compound & symmetry & case & method & theoretical band gap Eg [eV] \\
\hline
Ba3Sc2WO9 & P-3m1 & - & GGA-PBEsol & 2.46 \\
In2Al5As7 & I-4m2 & - & GGA-PBEsol & 1.05 \\
ordered In1.25Ga0.25Al0.5O3 & P1 & (100) biaxial strain, ε = +2% & DD-r2SCANH & 4.35 \\
ordered CuGaS1.5Te0.5 & P3m1 & - & HSE06+D3(BJ) & 0.00 \\